{"formula": "tetragonal CaZn2Si2", "sg": "I4/mmm", "case": "cell and coordinates from the r²SCAN meta-GGA", "xc": "PBEsol + Boltzmann transport with a constant relaxation time", "remark": "the same calculation in r2SCAN missed its lab check on Hall coefficients for a constant mean free path; a component's sign depends on the scattering that is assumed", "ordinary low-field Hall coefficient RH for B ∥ a at 295 K (negative for electrons) [×10⁻¹⁰ m³/C]": 3.15, "ordinary weak-field Hall coefficient at 295 K with the field along the c axis (negative for electron-like carriers) [×10⁻¹⁰ m³/C]": 1.12, "directional mean of the ordinary Hall coefficient for ωcτ ≪ 1 at 295 K (RH < 0 for electrons) [×10⁻¹⁰ m³/C]": 2.47}
{"formula": "aqueous cleavage of the Si-O bond of Si(OSi(OH)3)F2-OSi(OH)3 (a cluster model of SiO2) by HF", "case": "3 additional explicit water molecules, 1 M etchant, associative mechanism", "xc": "ωB97M-V/SMD//B3LYP-D4", "remark": "this method missed its lab check", "G_rel of the reactant complex (RC) at 25 °C, with the infinitely separated reactants set to zero [kJ mol⁻¹]": 14.5, "Gibbs energy of activation for TS1 measured from the separated reactants (Si-F formation and H transfer, 25 °C) [kJ mol⁻¹]": 36.1, "G(first intermediate, adduct) − G(separated reactants) at 25 °C [kJ mol⁻¹]": 9.7, "G(INT2, adduct) − G(separated reactants) at 25 °C [kJ mol⁻¹]": 23.7, "relative Gibbs energy of TS3 (Si-O scission, 25 °C, separated reactants = 0) [kJ mol⁻¹]": 28.5, "G(product complex) − G(separated reactants) at 25 °C [kJ mol⁻¹]": 22.5}
{"formula": "TiSi2(001) (Strukturbericht C54, clean surface)", "case": "surface Ti atom (bonded to 8 Si, and to Cl and Mo of the adsorbate; 0.1 Å above the adsorbate-free surface's top heavy atom) beside reacted MoO2Cl2 (split into ClMoO2 (on Si and Ti) and Cl (on Ti)), θ = 0.64 nm⁻²", "xc": "r²SCAN+rVV10", "remark": "the thin slab distorts; the surface is metastable, as it has a lower form; other products may be lower", "shortest Ti–Si bond [Å]": 2.58, "max. Ti-Si bond distance [Å]": 2.86, "surface–adsorbate Ti–Cl bond length [Å]": 2.48, "surface–adsorbate Ti–Mo bond length [Å]": 3.13}
{"formula": "tetragonal (P42/nmc) Hf0.5Zr0.5O2 with Ge on 6.25% of the cation sites", "case": "clamped to the polar phase's (111) plane at 0% biaxial strain, in its own lowest orientation, one quasi-random Hf15Zr15Ge2O64 cell", "xc": "DFT-LDA", "remark": "not checked against measurements", "pseudocubic short-axis length [Å]": 5.000, "bpc (apc ≤ bpc ≤ cpc) [Å]": 5.018, "longest pseudocubic lattice constant [Å]": 5.128}